Simulation summary

## gas-phase reaction [ZnHMe]2 → 2 ZnHMe
ωB97M(2)//PBE0-D3(BJ) results
remark: not checked against measurements
dissociation enthalpy at 298 K: 39.8 kJ/mol

## gas-phase reaction [Ti(CF3)4]2 → 2 Ti(CF3)4
ωB97M(2)//PBE0-D3(BJ) results
remark: not checked against measurements; the functionals disagree widely; a species has a lower, rearranged form
dissociation enthalpy at 298 K: 255.9 kJ/mol

## the gas-phase reaction Zr2Br8 → 2 ZrBr4
r2SCAN+rVV10//PBE0-D3(BJ) results
remark: not checked against measurements
dissociation enthalpy at 298 K: 31.0 kJ/mol

## gas-phase reaction [Al(OtBu)3]2 → 2 Al(OtBu)3
PBE0-D3(BJ) results
remark: not checked against measurements
dissociation enthalpy at 298 K: 281.8 kJ/mol
reaction entropy at 298 K and 1 bar: 234 J/(mol K)

## gas-phase reaction [WOCl4]2 → 2 WOCl4
ωB97M-V//PBE0-D3(BJ) results
remark: not checked against measurements
dissociation enthalpy at 298 K: 43.3 kJ/mol
Gibbs energy of reaction at 298 K and 1 bar: -10 kJ/mol
Gibbs energy of reaction at 500 K and 1 bar: -49 kJ/mol
Gibbs energy of reaction at 700 K and 1 bar: -88 kJ/mol

## the gas-phase reaction [PbEt2]2 → 2 PbEt2
ωB97M(2)//PBE0-D3(BJ) results
remark: not checked against measurements
dissociation enthalpy at 298 K: 41.3 kJ/mol

## gas-phase reaction [SnF4]2 → 2 SnF4
PBE0-D3(BJ) results
dissociation enthalpy at 298 K: 64.3 kJ/mol
reaction entropy at 298 K and 1 bar: 153 J/(mol K)

## gas-phase reaction [GaMe3]2 → 2 GaMe3
ωB97M(2)//PBE0-D3(BJ) results
dissociation enthalpy at 298 K: 24.3 kJ/mol

## gas-phase reaction [Ti(vinyl)4]2 → 2 Ti(vinyl)4
ωB97M(2)//PBE0-D3(BJ) results
remark: not checked against measurements
dissociation enthalpy at 298 K: 63.0 kJ/mol

## gas-phase reaction [Al(NHMe)3]2 → 2 Al(NHMe)3
r2SCAN-D4//PBE0-D3(BJ) results
remark: not checked against measurements
dissociation enthalpy at 298 K: 224.6 kJ/mol

## the gas-phase reaction Nb2F10 → 2 NbF5
CCSD(T)//PBE0-D3(BJ) results
remark: not checked against measurements
dissociation enthalpy at 298 K: 104.3 kJ/mol

## gas-phase reaction [B(NHtBu)3]2 → 2 B(NHtBu)3
r2SCAN-D4//PBE0-D3(BJ) results
remark: not checked against measurements; a species has a lower, rearranged form; the dimer is a loose pair
dissociation enthalpy at 298 K: 29.2 kJ/mol

## gas-phase reaction [Mg(nPr)2]2 → 2 Mg(nPr)2
CCSD(T)//PBE0-D3(BJ) results
remark: not checked against measurements
dissociation enthalpy at 298 K: 121.8 kJ/mol

## gas-phase reaction [Ag(OtBu)]2 → 2 Ag(OtBu)
PBE0-D3(BJ) results
remark: not checked against measurements
dissociation enthalpy at 298 K: 174.7 kJ/mol
reaction entropy at 298 K and 1 bar: 181 J/(mol K)

## the gas-phase reaction [Y(SH)3]2 → 2 Y(SH)3
CCSD(T)//PBE0-D3(BJ) results
remark: not checked against measurements
dissociation enthalpy at 298 K: 278.2 kJ/mol

## the gas-phase reaction [GaH2(NH2)]2 → 2 GaH2(NH2)
PBE0-D3(BJ) results
remark: not checked against measurements
dissociation enthalpy at 298 K: 189.4 kJ/mol
reaction entropy at 298 K and 1 bar: 189 J/(mol K)